Computed values

Sr₁₂Mn₆O₂₃ [P1̄, no. 2] / r2SCAN+U / valence band effective density of states Nv at 300 K: 5.1e+20 cm⁻³ / ΔE to next VB (same spin): 0.30 eV / E_VBM − E_VBM(opposite spin): 0.06 eV